An O atom (bonded to 2 In and 2 Zn; 2.95 Å from the defect) at an O vacancy with two H 4.3 Å away (charge 0; as two H on metals; the missing O was bonded to 4 In; the metals nearest to the vacant site are In at 2.2 Å, In at 2.7 Å, In at 2.7 Å, In at 2.9 Å and Zn at 3.0 Å) in amorphous ternary oxide containing indium and zinc in a mole ratio of 1 to 2 was studied in HSE06 on r2SCAN geometries (remark: such values missed their lab check; a learned potential made the glass; includes a lasting rearrangement of the glass; the sign means little, as η is near 1), where its ¹⁷O C_Q equals -2.56 MHz.
Within HSE06 on r2SCAN geometries, an O atom (neighbours In at 2.06 Å (which has 4 O), In at 2.07 Å (4 O), In at 2.17 Å (6 O); 2.48 Å from the defect) at an O vacancy (charge +2; the missing O was bonded to 3 In; nearest metals In at 2.1 Å, In at 2.2 Å, In at 2.4 Å, Ga at 3.2 Å and In at 3.3 Å) in amorphous InGaZnO4 (remark: such values missed their lab check; a learned potential made the glass) is found to have a ¹⁷O C_Q of 7.10 MHz and an EFG asymmetry parameter η of 0.21.
Within LAK on r2SCAN geometries, an O atom (bonded to 1 In and 3 Zn; 3.13 Å from the defect) at an O vacancy with one H 2.3 Å away (charge -1; as H on metal; the missing O was bonded to 1 In and 3 Zn; the metals nearest to the vacant site are In at 1.9 Å, Zn at 2.0 Å, Zn at 2.2 Å, Zn at 2.2 Å and In at 3.0 Å) in amorphous In-Zn oxide (In:Zn = 1:1) (remark: such values missed their lab check; a learned potential made the glass; it may ionize in a larger cell; metals trap two of the electrons, and in HSE06 such forms are almost never as stable as charge +1) is found to have a ¹⁷O C_Q of -1.50 MHz.
Within HSE06 on r2SCAN geometries, an O atom (bonded to 2 Ga and 1 Zn at 1.85 to 2.00 Å) in amorphous ternary oxide containing gallium and zinc in a mole ratio of 2 to 1 (melt-quench model no. 3, without defects) (remark: such values missed their lab check; a learned potential made the glass) is found to have a ¹⁷O C_Q of 5.37 MHz.